Calculated properties

MnFe2Pd3 (space group P2/m) was studied in PBEsol, where its magnetic moment per atom equals 1.79 Bohr magnetons per atom. ZrTi$_5$CrN$_7$ (space group I4mm) was studied in PBEsol, where its magnetic moment per atom equals 0.15 Bohr magnetons per atom. MoV$_2$WO$_{10}$ (space group P-4) (ε = +2% along [100], all other strain components zero) was studied in LDA+U, where its magnetic moment per atom equals 0.14 Bohr magnetons per atom. Re$_2$O$_4$Cl$_5$ (space group P1) ((001) plane strained biaxially by -0.75%) was studied in rev-vdW-DF2, where its magnetic moment per atom equals 0.09 Bohr magnetons per atom.